HgAl2TeSe3 (P1, triclinic); r2SCAN+rVV10; conduction-band effective mass: 0.21 m_0
CrFeRuSi (F-43m, cubic); r²SCAN; conduction-band effective mass: 3.80 m_0
RbMgInF6 (Imma, orthorhombic); r²SCAN; conduction-band effective mass: 0.65 m_0
K2RaU2O7 (I4/mmm); r2SCAN+U; conduction-band effective mass: 4.00 m_0